DFT results

DFT (r2SCAN) run on ScRh2Ge (P4/mmm) finished: formation energy = -0.88 eV per atom
hybrid DFT (HSE06) run on monoclinic FeH4Rb (#12) finished: calculated band gap = 0.92 eV